Simulation summary

Crystal; Symmetry; Case; Method; Result
Ni₄LaSi; Cmmm; -; r2SCAN meta-GGA; DOS within ~0.4 eV of EF 0.587 states/eV per atom
CaAu2AgZn2; P-3m1; Li substituting for Zn, 1 in 12; DFT (PBEsol); DOS within ~0.4 eV of EF 0.364 states/eV per atom
La6Ge2Te3S; P-1; -; r²SCAN+SOC; DOS within ~0.4 eV of EF 0.375 states/eV per atom
MoTa₂Zr₂C₅; C2/m; neutral V_C (next to 6 Ta), supercell size: 30 atoms; HSEsol+SOC; DOS within ~0.4 eV of EF 0.234 states/eV per atom
Bi₃NiCo₂La₉; P3̄m1; -; DFT (PBEsol); "DOS within ~0.4 eV of EF 0.970 states/eV per atom; excess enthalpy over a mechanical mixture of Pm3̄m La₃CoBi and Pm3̄m La₃NiBi -1.974 meV per atom"
LaPt4Ga6; P-6m2; Au substituting for Pt (8-fold site), 1 in 12; DFT (PBEsol); DOS within ~0.4 eV of EF 0.358 states/eV per atom
NbTa₅As₃P₃; P3m1; C_P (site 1 of 3), substitution level 1/9; DFT (PBEsol); DOS within ~0.4 eV of EF 0.272 states/eV per atom
In₃Ir; Cmcm; -; DFT-LDA; DOS within ~0.4 eV of EF 0.395 states/eV per atom